DFT results

ordered FrAuSe0.25S0.75 (Imm2, orthorhombic)
functional: r²SCAN
average ε∞: 4.185
zero-frequency electronic refractive index (directional average): 2.046

Ba4Te3O (Pm-3m, cubic)
functional: PBEsol
remark: doubtful
average ε∞: 6.173
zero-frequency electronic refractive index (directional average): 2.485

Cs4Na4Po3Te (I4mm, tetragonal)
functional: PBEsol
average ε∞: 4.884
zero-frequency electronic refractive index (directional average): 2.210

Cs2TiBr5I (I4mm, tetragonal), -1% biaxial strain parallel to (110)
functional: PBEsol
remark: doubtful
average ε∞: 4.559
zero-frequency electronic refractive index (directional average): 2.135